First-principles data

PBEsol+U+V gives InO$_6$V$_2$ in C2/m, monoclinic (element: V) a mean linear-response U of 6.80 eV, a linear-response inter-site V averaged over the ligands of 1.33 eV and a d-projected weight at the valence-band maximum (VBM) within PBEsol+U+V of 32 %.

PBEsol+U+V predicts that spinel MnO$_4$V$_2$ (element: V) has a mean linear-response U of 5.82 eV, a linear-response inter-site V averaged over the ligands of 0.98 eV and a d-projected weight at the valence-band maximum (VBM) within PBEsol+U+V of 48 %.